Relaxed structures from a DFT study of Al substituting for Si at the coincidence interface of Pnma NiSi(010) with Ta-terminated WC-type TaN(0001)

They can include metastable forms and reference structures, such as a clean host or a free molecule. Learned potentials proposed many of the starting structures, and made any amorphous part.

A periodic cell (AlN57Ni72Si71Ta76), relaxed in r2SCAN with the first 58 atoms held:
277
Lattice="5.1101 5.5699 0 -15.3303 11.1397 0 -0.7997 1.3897 23.2833" pbc="T T T"
Ni -5.706 10.782 0.133
Si 3.203 4.311 0.188
Ni 1.537 6.147 0.25
Si -11.714 9.911 0.244
Ni -13.407 11.469 0.21
Si -9.02 13.521 0.212
Ni -1.057 0.913 0.331
Si 0.641 2.353 0.281
Si -1.726 4.547 0.31
Si -9.802 7.371 0.289
Si -7.123 8.72 0.261
Ni -8.191 11.133 0.304
Ni -10.764 12.067 0.304
Ni -5.947 6.6 0.428
Ni -0.877 6.773 0.406
Si -4.217 8.342 0.368
Si -1.801 9.191 0.352
Ni -3.2 11.145 0.428
Ni -3.438 6.082 0.469
Si 0.846 8.458 0.471
N -1.903 2.437 19.924
N 2.139 5.364 19.903
N 0.242 7.666 19.917
N -12.416 11.509 19.925
N -9.488 11.824 19.906
N -6.497 12.125 19.926
N -14.309 13.854 19.919
N -11.359 14.149 19.904
N -8.415 14.457 19.9
N -10.294 16.795 19.917
N -3.801 4.75 19.964
N -0.84 5.051 19.951
N -5.695 7.109 19.98
N -2.747 7.384 19.996
N -10.554 9.184 19.959
N -7.588 9.476 19.951
N -4.634 9.766 19.971
N -1.7 10.045 20.001
N -3.565 12.411 19.983
Ta 1.862 7.042 21.324
Ta -7.904 11.197 21.326
Ta -9.766 13.466 21.331
Ta -0.34 1.745 21.382
Ta 0.819 4.392 21.363
Ta -4.139 6.348 21.449
Ta -1.116 6.737 21.421
Ta -5.986 8.781 21.414
Ta -0.087 9.301 21.376
Ta -4.951 11.445 21.409
Ta -12.706 13.131 21.354
Ta -6.839 13.784 21.362
Ta -11.604 15.769 21.408
Ta -8.736 16.132 21.385
Ta -2.147 4.115 21.474
Ta -7.13 6.185 21.466
Ta -8.928 8.512 21.467
Ta -3.072 9.076 21.471
Ta -10.824 10.837 21.452
Ni -10.801 14.223 1.746
Si -7.132 12.459 1.812
Si -12.506 12.715 1.826
Si -9.956 16.375 1.752
Ni -0.777 3.15 1.948
Ni 1.777 3.719 1.893
Si 0.141 5.346 1.934
Si -9.843 10.751 1.92
Ni -8.218 14.826 1.86
Si 2.618 7.219 1.951
Ni -10.765 8.62 1.972
Ni -3.251 3.902 2.143
Si -4.977 5.389 2.108
Si -7.45 6.957 2.13
Ni -5.748 8.605 2.131
Si -2.357 7.157 2.16
Ni -0.655 8.706 2.227
Ni -8.219 9.204 2.203
Si -4.841 10.79 2.188
Ni -3.186 9.305 2.261
Si 3.484 4.32 3.449
Ni -0.76 0.945 3.453
Si 0.929 2.446 3.548
Ni -13.494 11.404 3.505
Ni -10.905 12.101 3.488
Si -9.215 13.599 3.499
Ni 1.796 5.872 3.617
Si -11.787 9.905 3.568
Ni -8.344 11.412 3.631
Si -1.597 4.416 3.704
Si -9.287 7.981 3.733
Ni -3.313 5.89 3.817
Ni -0.734 6.577 3.756
Si 0.956 8.089 3.782
Si -6.684 9.851 3.813
Ni -5.844 12.061 3.767
Ni -5.863 6.542 3.889
Si -4.206 8.067 3.873
Si -1.594 9.935 3.878
Ni -3.305 11.387 3.872
Ni -10.861 14.212 5.145
Si -10.004 16.395 5.134
Ni -0.61 3.085 5.245
Ni 1.934 3.736 5.217
Si 2.823 7.145 5.237
Si -10.017 10.831 5.223
Si -12.531 12.69 5.155
Ni -8.316 14.883 5.209
Si 0.273 5.273 5.338
Ni -10.898 8.636 5.324
Si -7.474 12.702 5.309
Ni -3.165 3.772 5.421
Ni -8.352 9.293 5.37
Si -4.876 5.27 5.52
Si -7.466 7.117 5.522
Si -2.314 7.152 5.463
Ni -0.62 8.657 5.493
Ni -3.216 9.3 5.549
Si -4.932 10.799 5.492
Ni -5.782 8.628 5.581
Ni -0.692 0.969 6.816
Ni -13.501 11.438 6.824
Si 0.954 2.51 6.927
Ni 1.921 5.867 6.929
Ni -8.498 11.437 6.937
Ni -10.984 12.112 6.881
Si -9.32 13.655 6.876
Si -11.789 15.432 6.877
Si -1.477 4.377 6.988
Ni -0.627 6.552 7.048
Si -9.383 8.006 7.038
Si -11.823 9.909 6.956
Ni -3.22 5.838 7.108
Si 1.057 8.06 7.11
Ni -3.327 11.377 7.141
Ni -5.957 12.099 7.093
Ni -5.849 6.513 7.218
Si -6.866 9.907 7.151
Si -1.576 9.89 7.214
Si -4.155 8.032 7.263
Si -10.016 16.448 8.441
Si -12.546 12.646 8.549
Ni -8.335 14.945 8.526
Ni 1.999 3.708 8.566
Si 3.002 7.072 8.6
Si -10.053 10.901 8.609
Si -7.664 12.74 8.624
Ni -10.84 14.21 8.592
Ni -0.489 3.247 8.659
Ni -3.008 3.752 8.692
Si 0.503 5.397 8.733
Si -2.198 7.039 8.739
Ni -8.49 9.201 8.68
Si -4.969 10.863 8.746
Si -4.791 5.251 8.85
Si -7.561 7.097 8.833
Ni -11.033 8.646 8.774
Ni -5.898 8.643 8.77
Ni -0.485 8.603 8.81
Ni -3.17 9.351 8.844
Ni -13.651 11.481 10.165
Ni 2.307 5.595 10.415
Ni -5.948 6.516 10.433
Ni -11.116 12.144 10.358
Si 0.854 2.59 10.473
Si -1.091 4.704 10.531
Ni -3.178 5.617 10.455
Si -9.787 7.668 10.504
Al -4.209 7.917 10.47
Si -12.057 9.939 10.515
Ni -6.512 11.975 10.508
Si -12.069 14.555 10.499
Si -9.479 14.725 10.484
Ni -1.746 2.461 10.643
Si 4.511 6.007 10.595
Ni 0.162 6.664 10.593
Si -7.325 9.668 10.607
Si -1.507 9.991 10.616
Ni -3.256 11.489 10.569
Si -8.825 12.173 10.642
Si 1.161 8.769 10.662
Ni -9.725 9.941 10.699
Ni -1.954 7.849 10.779
Ni -5.093 9.987 10.764
Ta -12.733 13.172 12.635
Ta 0.725 4.4 12.654
Ta 1.801 6.99 12.704
Ta -13.795 10.524 12.687
Ta -9.753 13.478 12.725
Ta -6.713 13.801 12.662
Ta -11.649 15.832 12.735
Ta -0.348 1.761 12.792
Ta -2.299 4.078 12.765
Ta -7.027 6.116 12.786
Ta -4.102 6.422 12.776
Ta -1.193 6.633 12.778
Ta -8.824 8.506 12.775
Ta -5.963 8.747 12.77
Ta -3.067 9.154 12.754
Ta -0.122 9.33 12.776
Ta -10.803 10.904 12.767
Ta -7.835 11.158 12.775
Ta -4.902 11.475 12.77
N -1.945 2.409 14.196
N 1.022 2.728 14.175
N -3.853 4.76 14.235
N -0.878 5.031 14.207
N 2.091 5.354 14.162
N -8.638 6.831 14.238
N -5.689 7.105 14.248
N -2.765 7.413 14.216
N 0.189 7.668 14.197
N -10.51 9.185 14.18
N -7.54 9.472 14.237
N -4.641 9.774 14.221
N -1.693 10.048 14.245
N -12.425 11.509 14.162
N -9.439 11.817 14.211
N -6.478 12.126 14.201
N -11.366 14.149 14.157
N -8.362 14.455 14.158
N -10.272 16.789 14.187
Ta -0.329 1.738 15.62
Ta -2.222 4.073 15.637
Ta 0.744 4.373 15.594
Ta -1.148 6.712 15.64
Ta 1.815 7.009 15.609
Ta -8.922 8.495 15.645
Ta -0.072 9.351 15.648
Ta -10.811 10.837 15.62
Ta -7.844 11.138 15.634
Ta -4.892 11.427 15.649
Ta -12.701 13.175 15.587
Ta -9.735 13.477 15.603
Ta -6.769 13.777 15.601
Ta -11.627 15.808 15.603
Ta -8.662 16.11 15.598
Ta -7.052 6.141 15.67
Ta -4.101 6.426 15.659
Ta -5.971 8.782 15.658
Ta -3.026 9.068 15.656
N 2.095 5.35 17.043
N -12.426 11.516 17.045
N -14.306 13.861 17.045
N -11.352 14.152 17.037
N -8.388 14.455 17.041
N -10.273 16.787 17.048
N -1.938 2.423 17.062
N -3.826 4.761 17.095
N -0.864 5.055 17.073
N -5.703 7.113 17.11
N -2.752 7.404 17.103
N 0.207 7.694 17.075
N -10.542 9.179 17.066
N -7.58 9.47 17.087
N -4.623 9.758 17.1
N -1.675 10.043 17.109
N -9.466 11.814 17.057
N -6.502 12.117 17.068
N -3.546 12.403 17.101
Ta -0.326 1.744 18.496
Ta -2.207 4.083 18.532
Ta 0.754 4.377 18.496
Ta -1.136 6.715 18.53
Ta 1.831 7.015 18.489
Ta -8.934 8.496 18.54
Ta -5.977 8.779 18.543
Ta -0.06 9.353 18.531
Ta -10.821 10.834 18.514
Ta -7.859 11.132 18.501
Ta -4.9 11.425 18.534
Ta -12.702 13.176 18.483
Ta -9.747 13.476 18.478
Ta -6.783 13.776 18.502
Ta -11.625 15.814 18.491
Ta -8.666 16.11 18.493
Ta -7.055 6.138 18.561
Ta -4.094 6.423 18.555
Ta -3.019 9.064 18.56

A periodic cell (AlN57Ni72Si71Ta76), relaxed in r2SCAN with the first 58 atoms held:
277
Lattice="5.1101 5.5699 0 -15.3303 11.1397 0 -0.7997 1.3897 23.2833" pbc="T T T"
Ni -5.706 10.782 0.133
Si 3.203 4.311 0.188
Ni 1.537 6.147 0.25
Si -11.714 9.911 0.244
Ni -13.407 11.469 0.21
Si -9.02 13.521 0.212
Ni -1.057 0.913 0.331
Si 0.641 2.353 0.281
Si -1.726 4.547 0.31
Si -9.802 7.371 0.289
Si -7.123 8.72 0.261
Ni -8.191 11.133 0.304
Ni -10.764 12.067 0.304
Ni -5.947 6.6 0.428
Ni -0.877 6.773 0.406
Si -4.217 8.342 0.368
Si -1.801 9.191 0.352
Ni -3.2 11.145 0.428
Ni -3.438 6.082 0.469
Si 0.846 8.458 0.471
N -1.903 2.437 19.924
N 2.139 5.364 19.903
N 0.242 7.666 19.917
N -12.416 11.509 19.925
N -9.488 11.824 19.906
N -6.497 12.125 19.926
N -14.309 13.854 19.919
N -11.359 14.149 19.904
N -8.415 14.457 19.9
N -10.294 16.795 19.917
N -3.801 4.75 19.964
N -0.84 5.051 19.951
N -5.695 7.109 19.98
N -2.747 7.384 19.996
N -10.554 9.184 19.959
N -7.588 9.476 19.951
N -4.634 9.766 19.971
N -1.7 10.045 20.001
N -3.565 12.411 19.983
Ta 1.862 7.042 21.324
Ta -7.904 11.197 21.326
Ta -9.766 13.466 21.331
Ta -0.34 1.745 21.382
Ta 0.819 4.392 21.363
Ta -4.139 6.348 21.449
Ta -1.116 6.737 21.421
Ta -5.986 8.781 21.414
Ta -0.087 9.301 21.376
Ta -4.951 11.445 21.409
Ta -12.706 13.131 21.354
Ta -6.839 13.784 21.362
Ta -11.604 15.769 21.408
Ta -8.736 16.132 21.385
Ta -2.147 4.115 21.474
Ta -7.13 6.185 21.466
Ta -8.928 8.512 21.467
Ta -3.072 9.076 21.471
Ta -10.824 10.837 21.452
Ni -10.8 14.224 1.746
Si -7.142 12.466 1.814
Si -12.503 12.714 1.827
Si -9.954 16.376 1.753
Ni -0.773 3.15 1.946
Ni 1.782 3.718 1.894
Si 0.147 5.343 1.93
Si 2.621 7.221 1.95
Si -9.845 10.755 1.921
Ni -8.217 14.827 1.861
Ni -10.767 8.622 1.971
Ni -3.248 3.904 2.141
Si -4.976 5.394 2.115
Si -7.445 6.96 2.129
Ni -5.749 8.606 2.132
Si -2.355 7.16 2.159
Ni -0.652 8.708 2.224
Ni -8.222 9.208 2.196
Si -4.846 10.791 2.185
Ni -3.186 9.307 2.256
Ni -0.755 0.945 3.454
Si 0.934 2.447 3.549
Si 3.49 4.32 3.452
Ni -13.49 11.405 3.509
Ni -10.903 12.104 3.492
Si -9.215 13.605 3.503
Ni 1.804 5.875 3.616
Si -11.786 9.906 3.571
Ni -8.348 11.418 3.633
Si -1.589 4.418 3.7
Ni -0.724 6.577 3.744
Si -9.29 7.988 3.728
Ni -3.307 5.89 3.815
Si 0.963 8.093 3.781
Si -6.691 9.862 3.803
Ni -5.848 12.069 3.763
Ni -5.861 6.543 3.901
Si -4.201 8.067 3.867
Si -1.593 9.939 3.873
Ni -3.31 11.39 3.854
Si -9.999 16.398 5.138
Ni -0.601 3.089 5.244
Ni 1.941 3.74 5.217
Si 2.83 7.151 5.237
Si -10.015 10.837 5.229
Si -12.527 12.692 5.16
Ni -10.857 14.215 5.153
Ni -8.313 14.884 5.216
Si 0.283 5.281 5.334
Ni -10.897 8.64 5.327
Si -7.469 12.701 5.315
Ni -3.152 3.771 5.421
Si -2.295 7.168 5.44
Ni -8.354 9.299 5.372
Si -4.868 5.254 5.519
Si -7.501 7.132 5.495
Ni -0.61 8.659 5.484
Ni -3.211 9.308 5.538
Si -4.934 10.799 5.482
Ni -5.789 8.641 5.55
Ni -0.687 0.975 6.82
Ni -13.498 11.442 6.831
Si 0.961 2.515 6.929
Ni 1.927 5.884 6.927
Ni -8.482 11.43 6.944
Ni -10.978 12.115 6.889
Si -9.311 13.652 6.883
Si -11.788 15.442 6.88
Si -1.452 4.382 6.984
Ni -3.18 5.846 7.05
Ni -0.61 6.564 7.043
Si -9.386 8.011 7.046
Si -11.819 9.914 6.96
Ni -5.897 6.55 7.097
Si 1.046 8.101 7.138
Ni -3.342 11.373 7.139
Ni -5.948 12.087 7.099
Si -4.149 8.006 7.222
Si -6.847 9.884 7.165
Si -1.593 9.895 7.222
Si -10.012 16.451 8.447
Ni -8.331 14.946 8.531
Ni 2.004 3.717 8.566
Si 3.004 7.089 8.596
Si -10.039 10.898 8.608
Si -12.543 12.652 8.556
Si -7.652 12.738 8.628
Ni -10.837 14.215 8.594
Ni -0.47 3.259 8.669
Ni -2.958 3.764 8.694
Si 0.517 5.427 8.735
Si -2.201 6.992 8.741
Ni -8.468 9.191 8.687
Al -4.799 5.365 8.843
Si -7.532 7.08 8.814
Ni -5.838 8.597 8.782
Ni -0.527 8.607 8.828
Ni -11.027 8.65 8.772
Si -4.957 10.864 8.756
Ni -3.214 9.281 8.89
Ni -13.65 11.486 10.174
Ni 2.284 5.612 10.414
Ni -11.105 12.146 10.358
Si 0.858 2.601 10.479
Si -1.038 4.682 10.538
Ni -3.083 5.651 10.488
Ni -5.99 6.656 10.533
Si -9.797 7.677 10.504
Si -12.054 9.942 10.515
Ni -6.489 11.938 10.512
Si -12.071 14.569 10.497
Si -9.477 14.725 10.487
Ni -1.764 2.462 10.643
Si -3.955 3.289 10.645
Si 4.498 6.012 10.59
Ni 0.134 6.722 10.597
Si -4.217 7.905 10.568
Si -7.317 9.667 10.616
Si -1.477 10.044 10.627
Ni -3.262 11.511 10.576
Si -8.811 12.176 10.644
Ni -9.716 9.944 10.697
Ni -2.016 7.887 10.776
Ni -5.058 9.929 10.751
Ta -12.732 13.174 12.633
Ta 0.723 4.402 12.657
Ta 1.798 6.998 12.697
Ta -13.793 10.523 12.689
Ta -9.752 13.477 12.725
Ta -6.713 13.796 12.66
Ta -11.652 15.835 12.733
Ta -0.349 1.762 12.789
Ta -2.3 4.084 12.764
Ta -7.042 6.106 12.807
Ta -4.111 6.418 12.779
Ta -1.193 6.637 12.777
Ta -8.824 8.498 12.774
Ta -5.968 8.747 12.784
Ta -3.079 9.147 12.754
Ta -0.133 9.315 12.779
Ta -10.803 10.902 12.767
Ta -7.837 11.152 12.781
Ta -4.91 11.469 12.768
N -1.947 2.41 14.193
N 1.022 2.729 14.173
N -3.857 4.756 14.234
N -0.88 5.033 14.207
N 2.09 5.359 14.161
N -8.646 6.827 14.242
N -2.773 7.41 14.214
N 0.187 7.665 14.201
N -10.511 9.182 14.178
N -7.542 9.468 14.24
N -4.645 9.77 14.226
N -12.425 11.509 14.161
N -9.44 11.816 14.211
N -6.482 12.123 14.203
N -11.366 14.15 14.156
N -8.362 14.454 14.158
N -10.272 16.79 14.185
N -5.696 7.102 14.252
N -1.697 10.042 14.251
Ta -0.329 1.738 15.618
Ta -2.224 4.072 15.636
Ta 0.744 4.374 15.594
Ta -1.151 6.71 15.641
Ta 1.814 7.009 15.608
Ta -8.926 8.493 15.646
Ta -10.812 10.837 15.619
Ta -7.847 11.136 15.636
Ta -12.701 13.175 15.586
Ta -9.736 13.477 15.603
Ta -6.771 13.776 15.6
Ta -11.627 15.809 15.602
Ta -8.662 16.11 15.597
Ta -7.057 6.138 15.677
Ta -4.104 6.422 15.661
Ta -5.975 8.779 15.663
Ta -3.029 9.064 15.659
Ta -0.074 9.348 15.651
Ta -4.895 11.425 15.651
N 2.095 5.35 17.042
N -12.426 11.516 17.044
N -14.306 13.861 17.044
N -11.353 14.152 17.036
N -8.389 14.455 17.041
N -10.273 16.787 17.047
N -1.938 2.423 17.061
N -3.827 4.76 17.095
N -0.865 5.054 17.073
N -5.704 7.111 17.113
N -2.754 7.402 17.104
N 0.206 7.693 17.076
N -10.543 9.179 17.066
N -7.583 9.468 17.088
N -4.626 9.757 17.102
N -1.677 10.04 17.112
N -9.468 11.814 17.057
N -6.504 12.116 17.069
N -3.549 12.402 17.103
Ta -0.326 1.744 18.495
Ta -2.207 4.082 18.532
Ta 0.754 4.377 18.496
Ta -1.137 6.714 18.53
Ta 1.831 7.015 18.489
Ta -8.935 8.496 18.541
Ta -5.978 8.778 18.545
Ta -0.061 9.352 18.532
Ta -10.822 10.834 18.514
Ta -7.86 11.132 18.502
Ta -4.901 11.424 18.536
Ta -12.702 13.176 18.483
Ta -9.747 13.476 18.478
Ta -6.784 13.776 18.503
Ta -11.625 15.814 18.49
Ta -8.667 16.111 18.492
Ta -7.056 6.137 18.564
Ta -4.095 6.422 18.556
Ta -3.02 9.063 18.562

A periodic cell (AlN57Ni72Si71Ta76), relaxed in r2SCAN with the first 58 atoms held:
277
Lattice="5.1101 5.5699 0 -15.3303 11.1397 0 -0.7997 1.3897 23.2833" pbc="T T T"
Ni -5.706 10.782 0.133
Si 3.203 4.311 0.188
Ni 1.537 6.147 0.25
Si -11.714 9.911 0.244
Ni -13.407 11.469 0.21
Si -9.02 13.521 0.212
Ni -1.057 0.913 0.331
Si 0.641 2.353 0.281
Si -1.726 4.547 0.31
Si -9.802 7.371 0.289
Si -7.123 8.72 0.261
Ni -8.191 11.133 0.304
Ni -10.764 12.067 0.304
Ni -5.947 6.6 0.428
Ni -0.877 6.773 0.406
Si -4.217 8.342 0.368
Si -1.801 9.191 0.352
Ni -3.2 11.145 0.428
Ni -3.438 6.082 0.469
Si 0.846 8.458 0.471
N -1.903 2.437 19.924
N 2.139 5.364 19.903
N 0.242 7.666 19.917
N -12.416 11.509 19.925
N -9.488 11.824 19.906
N -6.497 12.125 19.926
N -14.309 13.854 19.919
N -11.359 14.149 19.904
N -8.415 14.457 19.9
N -10.294 16.795 19.917
N -3.801 4.75 19.964
N -0.84 5.051 19.951
N -5.695 7.109 19.98
N -2.747 7.384 19.996
N -10.554 9.184 19.959
N -7.588 9.476 19.951
N -4.634 9.766 19.971
N -1.7 10.045 20.001
N -3.565 12.411 19.983
Ta 1.862 7.042 21.324
Ta -7.904 11.197 21.326
Ta -9.766 13.466 21.331
Ta -0.34 1.745 21.382
Ta 0.819 4.392 21.363
Ta -4.139 6.348 21.449
Ta -1.116 6.737 21.421
Ta -5.986 8.781 21.414
Ta -0.087 9.301 21.376
Ta -4.951 11.445 21.409
Ta -12.706 13.131 21.354
Ta -6.839 13.784 21.362
Ta -11.604 15.769 21.408
Ta -8.736 16.132 21.385
Ta -2.147 4.115 21.474
Ta -7.13 6.185 21.466
Ta -8.928 8.512 21.467
Ta -3.072 9.076 21.471
Ta -10.824 10.837 21.452
Ni -10.803 14.223 1.744
Si -7.138 12.466 1.815
Si -12.507 12.715 1.829
Si -9.954 16.374 1.752
Ni -0.781 3.154 1.946
Ni 1.772 3.722 1.891
Si 0.135 5.348 1.932
Si 2.613 7.227 1.946
Si -9.845 10.755 1.923
Ni -8.217 14.828 1.861
Ni -10.765 8.623 1.973
Ni -3.256 3.907 2.143
Si -4.983 5.393 2.109
Si -7.455 6.962 2.128
Ni -5.752 8.613 2.129
Si -2.362 7.163 2.156
Ni -0.66 8.71 2.225
Ni -8.222 9.207 2.2
Si -4.846 10.799 2.189
Ni -3.192 9.311 2.259
Ni -0.769 0.95 3.44
Si 3.478 4.324 3.442
Si 0.921 2.45 3.544
Ni -13.495 11.409 3.511
Ni -10.905 12.105 3.492
Si -9.216 13.601 3.497
Ni 1.786 5.88 3.607
Si -11.785 9.908 3.572
Ni -8.344 11.416 3.63
Si -1.604 4.422 3.702
Si -9.29 7.994 3.74
Ni -3.323 5.897 3.811
Ni -0.745 6.583 3.753
Si 0.945 8.093 3.781
Si -6.689 9.858 3.811
Ni -5.847 12.07 3.77
Ni -5.873 6.55 3.888
Si -4.216 8.073 3.868
Si -1.602 9.944 3.873
Ni -3.312 11.398 3.871
Ni -10.867 14.22 5.144
Si -10.033 16.389 5.115
Ni -0.619 3.092 5.246
Ni 1.928 3.752 5.2
Si 2.814 7.15 5.229
Si -10.005 10.833 5.224
Si -12.537 12.71 5.154
Ni -8.322 14.883 5.199
Si 0.266 5.28 5.331
Ni -10.9 8.646 5.337
Si -7.479 12.711 5.314
Ni -3.181 3.78 5.414
Ni -8.348 9.3 5.385
Si -4.893 5.275 5.516
Si -7.477 7.124 5.528
Si -2.329 7.161 5.456
Ni -0.637 8.667 5.495
Ni -3.227 9.314 5.537
Si -4.939 10.811 5.497
Ni -5.791 8.639 5.575
Ni -13.547 11.425 6.735
Ni -0.709 0.975 6.805
Ni -10.967 12.129 6.83
Si 0.956 2.512 6.914
Ni 1.912 5.874 6.921
Si -9.321 13.683 6.885
Si -11.799 15.423 6.896
Si -1.495 4.389 6.972
Ni -0.644 6.564 7.035
Si -11.839 9.952 6.953
Ni -8.486 11.459 6.955
Ni -3.241 5.846 7.105
Si -9.391 8.03 7.056
Si 1.042 8.066 7.102
Ni -5.958 12.116 7.1
Ni -5.863 6.525 7.209
Si -4.163 8.043 7.242
Si -6.854 9.913 7.172
Si -1.618 9.889 7.225
Ni -3.337 11.388 7.161
Si -9.999 16.507 8.46
Ni -0.514 3.258 8.635
Ni 1.974 3.74 8.56
Si 2.992 7.069 8.592
Si -10.08 10.979 8.622
Al -12.593 12.562 8.59
Si -7.659 12.781 8.633
Ni -10.812 14.246 8.599
Ni -8.337 15.001 8.554
Ni -3.028 3.762 8.687
Si 0.468 5.413 8.716
Si -2.211 7.042 8.728
Ni -8.496 9.239 8.688
Si -4.824 5.234 8.813
Si -7.553 7.134 8.834
Ni -5.856 8.648 8.808
Ni -0.515 8.603 8.801
Ni -11.048 8.698 8.79
Si -4.971 10.897 8.76
Ni -3.225 9.303 8.903
Si 0.839 2.622 10.44
Ni 2.194 5.574 10.414
Ni -3.225 5.662 10.42
Ni -5.886 6.553 10.423
Ni -13.779 11.511 10.352
Ni -11.079 12.178 10.429
Si -1.143 4.735 10.502
Si -9.772 7.701 10.491
Si -12.077 10.027 10.519
Ni -6.485 11.989 10.512
Si -12.08 14.548 10.472
Si -9.52 14.755 10.518
Ni -1.772 2.499 10.624
Si 4.365 6.012 10.553
Ni 0.086 6.707 10.573
Si -4.251 7.966 10.591
Si -7.328 9.718 10.61
Si -1.476 10.009 10.621
Ni -3.225 11.528 10.578
Si 1.138 8.787 10.657
Ni -9.728 9.969 10.704
Si -8.795 12.2 10.652
Ni -2.051 7.863 10.778
Ni -5.065 9.988 10.762
Ta 0.722 4.392 12.645
Ta -12.729 13.168 12.64
Ta -0.33 1.737 12.748
Ta 1.801 6.986 12.689
Ta -13.755 10.491 12.733
Ta -9.737 13.471 12.749
Ta -6.7 13.797 12.666
Ta -11.648 15.814 12.718
Ta -2.298 4.074 12.755
Ta -7.024 6.114 12.787
Ta -4.101 6.426 12.77
Ta -1.191 6.634 12.776
Ta -8.815 8.507 12.773
Ta -5.962 8.75 12.771
Ta -3.071 9.157 12.755
Ta -0.124 9.323 12.775
Ta -10.789 10.9 12.785
Ta -7.826 11.159 12.787
Ta -4.898 11.482 12.773
N 2.093 5.347 14.149
N -1.939 2.402 14.179
N 1.027 2.72 14.16
N -3.853 4.757 14.228
N -0.877 5.027 14.198
N -8.632 6.83 14.238
N -5.684 7.106 14.244
N -2.766 7.413 14.213
N 0.191 7.661 14.192
N -10.501 9.18 14.188
N -7.532 9.472 14.239
N -4.639 9.773 14.222
N -1.692 10.047 14.244
N -12.412 11.504 14.179
N -9.429 11.81 14.227
N -6.471 12.127 14.208
N -11.353 14.142 14.159
N -8.346 14.438 14.185
N -10.263 16.779 14.175
Ta -0.326 1.733 15.605
Ta -2.219 4.068 15.629
Ta 0.747 4.368 15.586
Ta -1.145 6.708 15.637
Ta 1.819 7.004 15.599
Ta -8.916 8.492 15.647
Ta -0.068 9.347 15.646
Ta -10.804 10.834 15.63
Ta -7.837 11.135 15.641
Ta -12.697 13.172 15.587
Ta -9.729 13.472 15.615
Ta -6.762 13.773 15.61
Ta -11.623 15.806 15.596
Ta -8.657 16.107 15.609
Ta -7.048 6.139 15.67
Ta -4.097 6.422 15.657
Ta -5.966 8.78 15.659
Ta -3.022 9.065 15.657
Ta -4.886 11.425 15.651
N 2.097 5.348 17.037
N -14.306 13.859 17.038
N -11.351 14.152 17.038
N -8.383 14.452 17.049
N -10.272 16.787 17.045
N -1.935 2.42 17.054
N -3.823 4.758 17.091
N -0.863 5.051 17.069
N -5.699 7.111 17.11
N -2.75 7.401 17.101
N 0.21 7.691 17.072
N -10.536 9.177 17.072
N -7.576 9.467 17.09
N -4.62 9.756 17.101
N -1.672 10.04 17.109
N -12.422 11.516 17.05
N -9.462 11.811 17.064
N -6.497 12.114 17.073
N -3.542 12.401 17.103
Ta -0.325 1.743 18.491
Ta -2.205 4.081 18.529
Ta 0.755 4.376 18.492
Ta -1.135 6.713 18.528
Ta 1.833 7.013 18.485
Ta -8.931 8.495 18.542
Ta -5.974 8.777 18.544
Ta -0.058 9.351 18.53
Ta -10.82 10.833 18.518
Ta -7.857 11.131 18.504
Ta -4.897 11.423 18.536
Ta -12.702 13.176 18.483
Ta -9.746 13.475 18.482
Ta -6.781 13.775 18.506
Ta -11.624 15.814 18.489
Ta -8.666 16.11 18.496
Ta -7.052 6.137 18.561
Ta -4.092 6.421 18.554
Ta -3.017 9.062 18.56
